Relaxed structures from a DFT study of interstitial Li at the As core of the 90° Shockley partial in GaAs (F-43m)

They can include metastable forms and reference structures, such as a clean host or a free molecule. Learned potentials proposed many of the starting structures, and made any amorphous part.

The defect in the dipole's cell (As288Ga288Li, charge +1), relaxed in r2SCAN:
577
Lattice="19.6274 -19.6999 0.0151 21.968 19.6999 -0.0305 0 0 16.0337" pbc="T T T"
Ga 22.724 -15.999 0.009
As 15.682 -13.528 0.01
As 22.623 -13.542 0.006
Ga 18.005 -12.708 0.011
As 10.982 -10.249 0.021
As 17.971 -10.248 0.007
Ga 20.29 -9.434 0.005
As 20.323 -6.975 0.005
As 27.182 -6.999 -0.004
Ga 22.637 -6.152 0.001
Ga 8.597 -6.115 0.017
Ga 15.705 -6.139 0
As 8.504 -3.659 0.016
As 22.757 -3.691 -0.001
Ga 3.812 -2.866 0.013
Ga 18.189 -2.867 0
As 18.534 -0.423 0
Ga 1.107 0.416 0.021
As 35.449 2.832 0.002
As 21.141 2.872 -0.005
Ga 16.641 3.746 -0.001
Ga 23.468 3.712 -0.007
Ga 37.763 3.716 -0.013
As 30.603 6.109 0.031
As 16.712 6.182 0.004
As 23.581 6.165 -0.003
Ga 19.004 6.989 -0.003
Ga 25.91 6.98 0.001
Ga 32.941 6.964 -0.001
As 19.025 9.436 0.001
As 25.948 9.44 -0.002
Ga 14.438 10.19 0.024
Ga 21.322 10.265 -0.007
Ga 28.273 10.264 0.01
As 21.283 12.72 -0.011
As 28.247 12.727 -0.007
Ga 16.7 13.459 -0.011
Ga 23.586 13.545 -0.013
As 23.474 15.999 -0.023
Ga 18.861 16.803 -0.025
As 3.447 -0.416 0.077
Ga 7.908 0.393 0.057
Ga 30.586 3.626 0.084
As 14.414 12.634 0.056
Ga 31.906 -2.976 0.187
Ga 13.889 0.614 0.268
As 32.436 -0.605 0.725
Ga 11.644 0.603 1.302
As 34.726 -0.597 1.746
Ga 12.18 -6.049 1.942
As 12.242 -3.568 1.851
Ga 24.319 0.434 1.933
As 10.97 2.925 1.894
Ga 8.701 6.993 1.944
As 16.984 -16.813 2.011
Ga 19.291 -15.984 2.015
As 19.172 -13.532 2.012
As 26.042 -13.513 1.987
Ga 14.476 -12.74 2.016
Ga 21.478 -12.716 2.009
As 14.468 -10.259 2.009
As 21.439 -10.261 2.006
As 28.293 -10.269 1.988
Ga 30.616 -9.593 2.003
Ga 9.819 -9.385 2.029
Ga 16.804 -9.431 2.014
Ga 23.74 -9.437 2.006
As 30.605 -7.137 2.005
As 16.841 -6.964 2.018
As 23.764 -6.982 2.004
As 9.83 -6.895 2.016
Ga 19.177 -6.151 2.011
Ga 26.064 -6.176 2.001
Li 30.604 -4.686 2.03
As 5.025 -3.669 2.026
As 19.305 -3.691 2.016
As 26.146 -3.717 1.997
Ga 35.173 -3.001 1.996
Ga 21.638 -2.854 2.002
Ga 28.42 -2.885 2.011
Ga 14.685 -2.81 1.978
As 28.785 -0.45 1.95
As 21.969 -0.407 1.984
Ga 17.5 0.41 2.03
Ga 39.276 0.436 1.97
As 4.237 2.869 1.998
As 17.717 2.867 2.003
As 24.634 2.878 1.987
Ga 34.162 3.581 2.008
Ga 6.492 3.745 1.959
Ga 20.018 3.699 2.003
Ga 27.004 3.677 1.997
Ga 13.213 3.811 1.968
As 27.088 6.144 2
As 34.103 6.079 1.995
As 13.272 6.232 2
As 20.128 6.154 2.002
Ga 29.436 6.949 2.04
Ga 15.576 6.974 2.009
Ga 22.435 6.989 2.002
As 15.586 9.413 2.025
As 22.473 9.446 2
As 29.464 9.435 2.014
Ga 17.876 10.235 2.007
Ga 24.787 10.274 2.001
As 17.837 12.685 2.006
As 24.762 12.733 1.995
Ga 20.123 13.524 1.995
Ga 27.081 13.571 2.001
As 20.006 15.977 1.982
Ga 22.288 16.818 1.98
As 21.959 19.273 1.985
Ga 32.932 -6.337 2.114
Ga 7.347 -2.793 2.063
As 15.212 -0.4 2.059
Ga 4.648 0.42 2.064
As 31.709 2.779 2.139
As 32.909 -3.855 2.25
As 7.031 -0.34 2.202
Ga 31.035 0.41 2.458
As 11.756 -0.364 3.632
Ga 11.193 -2.752 3.912
As 38.08 -0.428 3.914
Ga 27.634 0.421 3.909
Ga 35.706 0.427 3.891
Ga 9.858 3.792 3.923
As 9.846 6.226 3.942
As 20.44 -16.824 4.017
Ga 22.733 -15.998 4.02
As 15.679 -13.539 4.015
As 22.618 -13.547 4.014
Ga 18.003 -12.716 4.014
Ga 24.909 -12.73 4.008
As 10.983 -10.258 4.026
As 17.973 -10.258 4.013
As 24.861 -10.281 4.008
Ga 27.154 -9.492 4.003
Ga 13.307 -9.384 4.005
Ga 20.291 -9.441 4.011
As 27.14 -7.054 4.006
As 20.327 -6.983 4.01
As 13.325 -6.897 3.982
Ga 29.444 -6.365 4.044
Ga 22.637 -6.153 4.008
Ga 15.682 -6.108 4.02
Ga 8.675 -6 4.027
As 29.418 -3.901 4.042
As 36.242 -3.768 4.035
As 22.756 -3.697 4.003
As 15.779 -3.642 4.029
As 8.701 -3.493 4.03
Ga 3.786 -2.878 4.018
Ga 25.062 -2.865 4.002
Ga 18.159 -2.848 4.017
As 3.443 -0.423 4.017
As 25.341 -0.415 3.974
Ga 1.128 0.422 3.994
Ga 14.055 0.392 4.046
Ga 20.869 0.423 4.023
As 28.147 2.838 4.026
As 14.286 2.866 3.956
As 21.154 2.873 4.003
As 35.42 2.865 3.997
As 7.574 2.994 3.989
Ga 16.58 3.679 4.001
Ga 23.483 3.707 3.996
Ga 37.761 3.705 3.978
As 16.682 6.135 4.012
As 23.595 6.167 4
Ga 12.138 6.999 4.004
Ga 18.981 6.959 4.005
Ga 25.925 6.992 4.002
Ga 32.943 6.95 4.009
As 12.136 9.432 4.021
As 19.013 9.412 4.007
As 25.97 9.461 4
Ga 14.447 10.18 4.038
Ga 21.31 10.25 4.005
Ga 28.302 10.304 4.01
As 21.273 12.706 4
As 28.308 12.787 3.999
Ga 16.699 13.479 4.017
Ga 23.575 13.533 3.996
As 23.456 15.987 3.986
Ga 18.86 16.821 3.981
As 18.523 -0.405 4.075
Ga 30.569 3.62 4.134
As 30.597 6.103 4.074
As 14.432 12.613 4.091
Ga 31.666 -3.021 4.272
Ga 8.07 0.604 4.287
As 31.152 -0.624 4.777
Ga 10.309 0.594 5.326
As 28.85 -0.602 5.767
As 34.777 -0.475 5.929
Ga 39.255 0.423 5.931
As 10.941 2.918 5.905
As 16.962 -16.822 6.016
Ga 19.276 -15.995 6.02
As 19.162 -13.541 6.021
As 26.043 -13.509 6.025
Ga 14.512 -12.697 6.019
Ga 21.471 -12.725 6.02
As 21.43 -10.269 6.018
As 28.306 -10.268 6.004
As 14.487 -10.231 6.005
Ga 30.605 -9.498 6.036
Ga 9.819 -9.389 6.03
Ga 16.819 -9.422 6.015
Ga 23.73 -9.447 6.011
As 30.608 -7.063 6.05
As 16.855 -6.963 6.009
As 23.751 -6.995 6.013
As 9.829 -6.9 6.028
Ga 19.187 -6.151 6.013
Ga 26.052 -6.207 6.019
Ga 12.177 -6.051 6.007
As 26.114 -3.758 6.013
As 5 -3.699 6.014
As 19.316 -3.696 6.008
As 12.23 -3.565 6.004
Ga 28.394 -2.988 6.046
Ga 21.647 -2.861 6.01
Ga 35.082 -2.935 6.019
Ga 7.307 -2.812 6.013
As 21.985 -0.415 6.018
Ga 24.299 0.445 6
As 4.234 2.874 6.013
As 17.696 2.863 6.011
As 24.618 2.887 6.009
Ga 6.499 3.75 6.018
Ga 13.232 3.703 5.97
Ga 20.011 3.688 6.004
Ga 26.971 3.707 6.003
Ga 34.238 3.698 6.04
As 20.123 6.147 6.009
As 13.259 6.154 5.992
As 27.077 6.165 6.014
As 34.157 6.158 6.011
Ga 8.707 6.99 5.963
Ga 15.556 6.95 6.017
Ga 22.433 6.977 6.004
Ga 29.42 6.978 6.05
As 15.577 9.394 6.041
As 22.469 9.435 6.006
As 29.458 9.453 6.022
Ga 17.871 10.218 6.011
Ga 24.784 10.259 6.004
As 17.842 12.666 6.011
As 24.752 12.717 5.999
Ga 20.121 13.529 6.002
Ga 27.068 13.548 5.996
As 20.007 15.987 5.99
Ga 22.291 16.827 5.989
As 21.976 19.286 5.965
Ga 32.902 -6.294 6.098
Ga 14.641 -2.782 6.056
As 6.75 -0.403 6.094
Ga 4.47 0.412 6.054
Ga 17.324 0.418 6.071
As 32.871 -3.86 6.179
As 14.932 -0.332 6.197
As 31.909 2.831 6.153
Ga 32.557 0.455 6.468
As 10.199 -0.39 7.636
Ga 10.816 -2.776 7.912
As 25.501 -0.418 7.94
Ga 27.886 0.431 7.911
Ga 35.933 0.396 7.886
Ga 9.873 3.763 7.924
As 20.432 -16.826 8.027
Ga 22.724 -15.999 8.026
As 15.682 -13.529 8.027
As 22.623 -13.541 8.024
Ga 18.004 -12.708 8.028
Ga 24.905 -12.685 8.016
As 10.982 -10.248 8.038
As 17.97 -10.249 8.024
As 24.876 -10.239 8.016
Ga 13.316 -9.413 8.014
Ga 20.289 -9.434 8.022
Ga 27.178 -9.445 8.007
As 20.323 -6.975 8.022
As 27.197 -6.995 8.018
As 13.356 -6.941 7.99
Ga 22.637 -6.152 8.02
Ga 29.497 -6.207 8.04
Ga 8.597 -6.115 8.033
Ga 15.704 -6.139 8.016
As 36.228 -3.794 8.002
As 8.504 -3.659 8.033
As 15.832 -3.683 8.011
As 22.759 -3.691 8.018
As 29.568 -3.747 8.041
Ga 3.812 -2.865 8.03
Ga 18.189 -2.867 8.017
Ga 25.073 -2.858 8.016
As 18.534 -0.424 8.017
As 38.226 -0.434 7.966
Ga 1.107 0.416 8.038
Ga 20.851 0.425 8.001
As 35.447 2.83 8.021
As 7.629 2.875 7.998
As 21.141 2.872 8.013
As 28.183 2.865 7.984
As 14.36 2.996 8.007
Ga 16.641 3.747 8.016
Ga 23.469 3.712 8.011
Ga 37.761 3.715 8.004
As 30.602 6.11 8.048
As 9.841 6.198 7.962
As 16.712 6.183 8.022
As 23.582 6.165 8.014
Ga 12.138 6.969 7.992
Ga 19.004 6.99 8.014
Ga 25.91 6.981 8.019
Ga 32.94 6.965 8.017
As 12.134 9.403 8.005
As 19.024 9.437 8.019
As 25.948 9.44 8.015
Ga 14.43 10.198 8.043
Ga 21.321 10.265 8.01
Ga 28.273 10.264 8.027
As 21.282 12.72 8.007
As 28.248 12.727 8.01
Ga 16.69 13.464 8.007
Ga 23.585 13.545 8.004
As 23.474 15.999 7.994
Ga 18.851 16.802 7.995
As 3.447 -0.416 8.094
Ga 7.908 0.394 8.074
Ga 30.585 3.627 8.104
As 14.406 12.64 8.087
Ga 31.876 -3.007 8.237
Ga 13.889 0.613 8.285
As 32.431 -0.621 8.743
Ga 11.644 0.603 9.318
As 34.724 -0.613 9.761
As 12.242 -3.568 9.868
As 10.97 2.926 9.911
As 16.984 -16.814 10.028
Ga 19.29 -15.984 10.032
As 19.172 -13.532 10.028
As 26.045 -13.51 10.004
Ga 14.475 -12.74 10.032
Ga 21.478 -12.716 10.026
As 14.468 -10.259 10.026
As 21.439 -10.261 10.023
As 28.305 -10.264 10.005
Ga 30.613 -9.517 10.017
Ga 9.819 -9.385 10.046
Ga 16.803 -9.431 10.031
Ga 23.739 -9.436 10.023
As 30.607 -7.087 10.022
As 16.841 -6.964 10.035
As 23.766 -6.982 10.021
As 9.83 -6.895 10.033
Ga 19.176 -6.151 10.028
Ga 26.067 -6.175 10.017
Ga 12.18 -6.049 9.959
As 5.026 -3.669 10.042
As 19.304 -3.691 10.033
As 26.164 -3.717 10.015
Ga 35.109 -3.031 10.022
Ga 21.638 -2.855 10.019
Ga 28.463 -2.925 10.032
Ga 14.685 -2.81 9.995
As 28.79 -0.47 9.969
As 21.97 -0.408 10.001
Ga 17.5 0.41 10.047
Ga 24.321 0.432 9.952
Ga 39.275 0.435 9.987
As 4.238 2.869 10.015
As 17.717 2.867 10.02
As 24.635 2.877 10.004
Ga 34.159 3.581 10.025
Ga 6.492 3.748 9.976
Ga 20.017 3.699 10.02
Ga 27.005 3.678 10.016
Ga 13.212 3.813 9.985
As 27.088 6.144 10.018
As 34.103 6.079 10.011
As 13.271 6.233 10.017
As 20.128 6.154 10.019
Ga 8.702 7.002 9.961
Ga 15.574 6.979 10.026
Ga 22.434 6.989 10.019
As 15.582 9.417 10.041
As 22.472 9.447 10.017
As 29.464 9.435 10.031
Ga 17.871 10.239 10.023
Ga 24.787 10.274 10.017
As 17.833 12.687 10.022
As 24.762 12.734 10.011
Ga 20.118 13.524 10.012
Ga 27.081 13.571 10.017
As 20.005 15.978 9.998
Ga 22.287 16.817 9.996
As 21.958 19.273 10.001
Ga 32.89 -6.304 10.131
Ga 7.347 -2.793 10.079
As 15.212 -0.401 10.076
Ga 4.648 0.421 10.081
Ga 29.436 6.95 10.058
As 7.031 -0.34 10.218
As 31.709 2.778 10.155
As 32.858 -3.872 10.255
Ga 31.033 0.408 10.467
As 11.757 -0.363 11.649
Ga 11.193 -2.752 11.929
As 38.077 -0.428 11.93
Ga 27.641 0.414 11.92
Ga 35.699 0.423 11.895
Ga 9.858 3.793 11.939
As 20.44 -16.824 12.034
Ga 22.733 -15.997 12.037
As 15.678 -13.54 12.031
As 22.619 -13.546 12.03
Ga 18.003 -12.717 12.031
Ga 24.909 -12.728 12.023
As 10.983 -10.258 12.043
As 17.972 -10.259 12.029
As 24.863 -10.28 12.023
Ga 27.156 -9.486 12.011
Ga 13.307 -9.384 12.021
Ga 20.291 -9.441 12.027
As 27.154 -7.05 12.018
As 20.326 -6.984 12.026
As 13.325 -6.897 11.999
Ga 29.459 -6.341 12.017
Ga 22.636 -6.154 12.022
Ga 15.682 -6.108 12.037
Ga 8.675 -5.999 12.044
As 29.467 -3.924 12.01
As 36.241 -3.768 12.043
As 22.756 -3.698 12.019
As 15.778 -3.642 12.046
As 8.701 -3.493 12.047
Ga 3.786 -2.877 12.034
Ga 25.065 -2.87 12.011
Ga 18.159 -2.848 12.034
As 3.443 -0.423 12.033
As 25.345 -0.419 11.991
Ga 1.128 0.422 12.01
Ga 20.869 0.423 12.039
As 28.148 2.834 12.042
As 14.286 2.865 11.972
As 21.153 2.874 12.019
As 35.418 2.863 12.012
As 7.574 2.994 12.005
Ga 16.58 3.679 12.017
Ga 23.482 3.708 12.012
Ga 37.759 3.704 11.994
As 16.682 6.135 12.027
As 9.846 6.226 11.957
As 23.595 6.168 12.017
Ga 12.136 7.007 12.018
Ga 18.98 6.959 12.022
Ga 25.925 6.993 12.018
Ga 32.942 6.95 12.025
As 12.13 9.436 12.023
As 19.012 9.412 12.022
As 25.97 9.461 12.017
Ga 21.309 10.251 12.021
Ga 28.302 10.305 12.026
As 21.273 12.706 12.015
As 28.308 12.787 12.016
Ga 16.692 13.481 12.033
Ga 23.575 13.533 12.012
As 23.457 15.987 12.002
Ga 18.856 16.821 11.994
As 18.523 -0.406 12.091
Ga 14.054 0.392 12.063
Ga 30.568 3.619 12.149
As 30.597 6.103 12.09
Ga 14.439 10.188 12.053
As 14.425 12.62 12.092
Ga 31.672 -3.035 12.252
Ga 8.07 0.604 12.304
As 31.156 -0.635 12.784
Ga 10.309 0.594 13.343
As 28.855 -0.611 13.781
As 34.781 -0.474 13.943
Ga 39.254 0.423 13.943
As 10.941 2.918 13.921
As 16.962 -16.822 14.032
Ga 19.276 -15.996 14.036
As 19.162 -13.541 14.038
As 26.043 -13.509 14.041
Ga 14.512 -12.697 14.035
Ga 21.47 -12.725 14.036
As 21.43 -10.269 14.034
As 28.306 -10.268 14.014
As 14.487 -10.232 14.022
Ga 30.605 -9.5 14.039
Ga 9.819 -9.39 14.047
Ga 16.818 -9.422 14.031
Ga 23.73 -9.448 14.025
As 30.612 -7.065 14.036
As 16.855 -6.963 14.026
As 23.749 -6.997 14.028
As 9.829 -6.9 14.045
Ga 19.187 -6.151 14.029
Ga 26.049 -6.209 14.018
Ga 12.177 -6.051 14.024
As 26.113 -3.76 14.029
As 5 -3.699 14.031
As 19.315 -3.696 14.025
As 12.23 -3.565 14.021
Ga 28.393 -3.005 13.953
Ga 21.646 -2.861 14.024
Ga 35.086 -2.935 14.024
Ga 7.307 -2.812 14.03
As 21.985 -0.415 14.034
Ga 24.299 0.445 14.012
As 4.234 2.874 14.029
As 17.696 2.863 14.027
As 24.618 2.887 14.025
Ga 6.499 3.75 14.034
Ga 13.232 3.704 13.985
Ga 20.011 3.688 14.02
Ga 26.972 3.706 14.016
As 20.123 6.147 14.025
As 13.259 6.155 14.004
As 27.077 6.165 14.03
As 34.157 6.158 14.028
Ga 8.708 6.99 13.977
Ga 15.556 6.95 14.033
Ga 22.433 6.978 14.02
As 22.469 9.435 14.022
As 29.458 9.453 14.039
Ga 17.871 10.217 14.027
Ga 24.784 10.259 14.021
As 17.843 12.665 14.023
As 24.752 12.717 14.015
Ga 20.121 13.529 14.017
Ga 27.068 13.548 14.013
As 20.009 15.987 14.002
Ga 22.293 16.827 14.004
As 21.976 19.286 13.981
Ga 32.904 -6.293 14.103
Ga 14.641 -2.782 14.073
As 6.749 -0.403 14.11
Ga 4.47 0.412 14.071
Ga 17.324 0.418 14.088
Ga 34.239 3.698 14.054
Ga 29.42 6.978 14.066
As 15.577 9.395 14.051
As 32.875 -3.858 14.177
As 14.932 -0.332 14.213
As 31.91 2.832 14.168
Ga 32.557 0.455 14.465
As 10.199 -0.39 15.652
Ga 10.816 -2.776 15.929
Ga 27.884 0.431 15.914
Ga 35.938 0.4 15.896
Ga 9.873 3.761 15.941
As 20.432 -16.826 16.043
Ga 24.905 -12.687 16.032
As 24.874 -10.241 16.032
Ga 27.177 -9.452 16.015
Ga 13.316 -9.413 16.031
As 13.356 -6.941 16.007
Ga 29.479 -6.238 16.006
As 36.238 -3.797 16.005
As 15.832 -3.683 16.028
As 29.553 -3.719 16.02
Ga 25.069 -2.853 16.023
As 25.499 -0.415 15.955
As 38.229 -0.434 15.982
Ga 20.851 0.425 16.017
As 7.629 2.875 16.015
As 28.183 2.865 15.998
As 14.36 2.996 16.023
As 9.84 6.198 15.977
Ga 12.14 6.962 16.006
As 12.14 9.399 16.01
